Calculated properties

GGA-PBEsol predicts that Ni8RhGa in Cmmm has a density of 9.67 g/cm³, an energy above competing phases of 38 meV/atom and a states at Fermi level of 1.34 per eV per atom. r²SCAN gives Zr4O6(OH)4·H2O in Cc a density of 4.37 g/cm³, an energy above competing phases of 42 meV/atom and a cohesive energy of 5.78 eV/atom. r²SCAN predicts that WFe42Si13As2 in I4mm has a density of 7.61 g/cm³, an energy above competing phases of 39 meV/atom, a cohesive energy of 4.83 eV/atom and a states at Fermi level of 0.64 per eV per atom. GGA-PBEsol predicts that HfS4Sc2 in Cmmm, No. 65 has a density of 4.98 g/cm³, an energy above competing phases of 2 meV/atom and a states at Fermi level of 0.40 per eV per atom. r2SCAN+U gives V3O7 in I212121 a density of 2.61 g/cm³ and an energy above competing phases of 36 meV/atom. Experimentally, V3O7 (C2/c) has a density of 3.58 g/cm³. r2SCAN+rVV10 gives Cu19ISn20 in P3m1, No. 156 a density of 7.98 g/cm³, an energy above competing phases of 20 meV/atom, a cohesive energy of 3.75 eV/atom and a states at Fermi level of 0.31 per eV per atom. r²SCAN gives GaInPtYb in Pnma, No. 62 a density of 11.15 g/cm³, an energy above competing phases of 31 meV/atom, a cohesive energy of 4.09 eV/atom and a states at Fermi level of 0.79 per eV per atom. r²SCAN gives Y2Os3Si5 in Pnnm a density of 9.07 g/cm³, an energy above competing phases of -44 meV/atom, a cohesive energy of 6.39 eV/atom and a states at Fermi level of 0.15 per eV per atom.